Calculated properties

r2SCAN meta-GGA predicts that a molybdenum-on-gallium substitution (MoGa) in cubic GaP (charge -1, atom: Ga with 4 P at 2.36 to 2.37 Å, 3.8 Å from the defect) has a Ga Bader charge q (ground state) of 0.77 e and a Ga Bader charge variation ΔQ with respect to the perfect lattice of -0.03 e.